First-principles data

Calculations on AmMoO6Sr2 [P21/c, monoclinic] with r2SCAN+U yield a calculated E_gap of 0.1 eV.
With r2SCAN+rVV10, we obtain for Ba3Sb4Se9 [P21/c] an electron m* (∥ a) of 0.19 m_0, a m_e*[010] of 6.1 m_0 and an electron effective mass perpendicular to the ab plane of 24 m_0.
With r2SCAN+rVV10, we obtain for FHIn [C2/m, monoclinic] a Fermi-level DOS projected onto In 5s orbitals (per eV per In atom) of 0.045, a Fermi-level DOS projected onto In 5p orbitals (per eV per In atom) of 0.12, a Fermi-level DOS projected onto H 1s orbitals (per eV per H atom) of 0.002 and a Fermi-level DOS projected onto F 2p orbitals (per eV per F atom) of 0.012.
Calculations on YPdGe2 [R-3m] with r2SCAN yield a real part of the dielectric constant at a wavelength of 633 nm of 4.0 and an imaginary permittivity ε″ at 633 nm of 19.